DFT results

rhombohedral KTi(CN2)2 (space group R-3m), double counting: fixed, bands: r2scan, kelvin: 600; r2SCAN+DMFT at 600 K with a fixed double counting; relative DMFT spectral weight of the magnetic ions at the poorer gap edge (taken as 0 for no gap or a gap set by a wide band): 90 %